DFT results

| crystal | symmetry | system | functional | remark | surface energy [J/m²] |
|---|---|---|---|---|---|
| LiZnSb(11-20) slab | No. 186 | t_film = 8.7 Å | PBEsol | doubtful: it includes the strain energy of another functional's geometry | 0.57 |